formula; space group; functional; formation energy [eV per atom]
CoCrZrO5; P21/c; r²SCAN+U; -2.50
Ti2MnFeRuCu; P4mm; r2SCAN; -0.34